As1 Bi1 Ca1 Mn1 (I4/mmm), +4.5% equibiaxial strain in (001), other strain components zero by PBE → net magnetic moment 0.0 μB per atom